Computed values

Task: estimate the HSE06 hybrid DFT result for RhLa2CaO6 in R-3.
Answer: magnetization M 0.10 μ_B/atom

Q: What does r2SCAN meta-GGA give for ZnCeGe in P63/mmc?
A: The magnetization M is 0.49 μ_B/atom.

Q: What does DFT (PBEsol) give for Mn3Si in P63/mmc (keeping the Mn3Ge lattice)?
A: The magnetization M is 1.13 μ_B/atom.

Task: estimate the WC result for TiMn2S4 in Cm (under biaxial strain of +0.8% in the (001) plane).
Answer: magnetization M 1.29 μ_B/atom

Q: What does DFT (PBEsol) give for TiCsI3 in P63/mmc (under biaxial strain of -1% in the (10-10) plane)?
A: The magnetization M is 0.28 μ_B/atom.

Q: What does DFT (PBEsol) give for Eu2O2Se in P-3m1 (uniaxial ε_[11-20] = +4.5%, ε⊥ = 0)?
A: The magnetization M is 2.40 μ_B/atom.

Q: What does HISS give for Fe4AuGeC2 in P-6m2?
A: The magnetization M is 1.49 μ_B/atom.

Q: What does DFT-LDA give for PdCoFeMn in I-4m2 (remark: not the ground state)?
A: The magnetization M is 1.11 μ_B/atom.

Task: estimate the BEEF-vdW result for MoFeSr2O6 in P4/mmm (P4/mmm site ordering, fraction of unlike pairs = 33%).
Answer: magnetization M 0.36 μ_B/atom
When MoFeSr2O6 (double perovskite, I4/m) is measured, the saturation moment per atom is 0.31 μB (bulk, reduced by Fe/Mo anti-site disorder).

Task: estimate the HSE06 hybrid DFT result for Co2MnB4 in Immm (parallel spin configuration).
Answer: magnetization M 0.49 μ_B/atom

Task: estimate the LAK result for Rh2MnGa in Fm-3m (on the lattice of Co2MnGa).
Answer: magnetization M 1.05 μ_B/atom

Task: estimate the RS-DDH result for MnC18N5H16O4 in P-1 (+4.5% uniaxial strain along [001]).
Answer: magnetization M 0.09 μ_B/atom

Task: estimate the r2SCAN meta-GGA result for TiMnCo6 in P4/mmm (remark: doubtful).
Answer: magnetization M 1.50 μ_B/atom

Task: estimate the HSE06 hybrid DFT result for TiMn2Se6 in P-3m1 (at 3 GPa).
Answer: magnetization M 0.68 μ_B/atom

Task: estimate the DFT (PBEsol) result for VCrCa2O6 in C2/m (keeping the Ca2CrTaO6 lattice).
Answer: magnetization M 0.29 μ_B/atom

Q: What does DFT (PBEsol) give for MnFeNi6 in P4/mmm (at 2 GPa)?
A: The magnetization M is 1.20 μ_B/atom.

Task: estimate the LDA (VWN) result for PtNi3 in I4/mmm (spins ferromagnetic).
Answer: magnetization M 0.56 μ_B/atom
Experimentally, Ni0.75Pt0.25 (alloy) has a saturation moment per atom of 0.44 μB.

Q: What does HSE06 hybrid DFT give for GaIrCaSrO6 in Cm (uniaxial strain ε = -1% along [001])?
A: The magnetization M is 0.20 μ_B/atom.

Q: What does r2SCAN+rVV10 give for AgMn2 in I4/mmm (remark: not the ground state)?
A: The magnetization M is 2.55 μ_B/atom.

Q: What does PBEsol+SOC give for VW3S2Se4Te2 in P3m1?
A: The magnetization M is 0.07 μ_B/atom.

Task: estimate the DFT (PBEsol) result for ordered Ba0.5Ca0.5Mn2Sb2 in Pm.
Answer: magnetization M 0.95 μ_B/atom

Q: What does HSE06 hybrid DFT give for CrMgRbCsH6 in P3m1 (AFM, alternating (10-10) planes)?
A: The magnetization M is 0.00 μ_B/atom.

Task: estimate the DFT-LDA result for AlAuTi2 in I4/mmm (keeping the Hf2AuAl lattice).
Answer: magnetization M 0.00 μ_B/atom

Task: estimate the DFT (PBEsol) result for ZnNi3 in I4/mmm.
Answer: magnetization M 0.23 μ_B/atom